| Compound | Symmetry | Case | Theory | Result | measured |
|---|---|---|---|---|---|
| SrMn2PtTe6 | C2/m | - | r2SCAN | ρ 6.75 g cm⁻³; energy relative to the most stable decomposition products 62 meV atom⁻¹; cohesive energy Ec 3.47 eV/atom; Fermi-level density of states 0.31 per eV per atom | - |
| Al3ScO6 | P21/c | - | r2SCAN | ρ 3.59 g cm⁻³; energy relative to the most stable decomposition products 58 meV atom⁻¹; cohesive energy Ec 6.57 eV/atom | - |
| Al3Li3H4 | R-3m | nonmagnetic calculation | r2SCAN+rVV10 | ρ 1.71 g cm⁻³; cohesive energy Ec 2.77 eV/atom; Fermi-level density of states 0.253 per eV per atom | - |
| Sr2RuO5 | C2/c | - | r2SCAN | ρ 5.60 g cm⁻³; energy relative to the most stable decomposition products -2 meV atom⁻¹; cohesive energy Ec 5.19 eV/atom | - |
| CaB2TeO6 | Cc | - | r2SCAN | ρ 4.09 g cm⁻³; energy relative to the most stable decomposition products 97 meV atom⁻¹; cohesive energy Ec 5.66 eV/atom | - |
| CaMgMn2Ge2 | P4mm | - | r2SCAN | ρ 4.52 g cm⁻³; energy relative to the most stable decomposition products 18 meV atom⁻¹; cohesive energy Ec 3.45 eV/atom; Fermi-level density of states 0.17 per eV per atom | - |
| Co2BaC2 | P4/mbm | - | r2SCAN | ρ 5.31 g cm⁻³; cohesive energy Ec 5.15 eV/atom; Fermi-level density of states 0.25 per eV per atom | - |
| Fe6Hf3H8 | I41/a | - | PBEsol | ρ 10.20 g cm⁻³; energy relative to the most stable decomposition products 149 meV atom⁻¹; Fermi-level density of states 0.57 per eV per atom | - |
| Ag2ZnRuO4 | P2/c | - | r2SCAN | ρ 7.31 g cm⁻³; energy relative to the most stable decomposition products 11 meV atom⁻¹; cohesive energy Ec 4.01 eV/atom; Fermi-level density of states 0.05 per eV per atom | - |
| ordered Rb0.25K0.5Li0.25Ge0.5Si0.5 | Pmmn | - | r2SCAN | ρ 2.55 g cm⁻³; energy relative to the most stable decomposition products 25 meV atom⁻¹; cohesive energy Ec 2.87 eV/atom | - |
| wurtzite magnesium oxide | P63mc | - | r2SCAN | ρ 2.84 g cm⁻³; cohesive energy Ec 5.13 eV/atom | MgO (Fm-3m): cohesive energy = 1013 kJ/mol (sum over several changes of state); MgO (halite structure, Fm-3m): density = 3.581 g/cm³ (calculated from X-ray cell) |
| Al6Mn6NbSi8 | C2 | - | r2SCAN | ρ 4.98 g cm⁻³; energy relative to the most stable decomposition products 102 meV atom⁻¹; cohesive energy Ec 4.28 eV/atom; Fermi-level density of states 0.16 per eV per atom | - |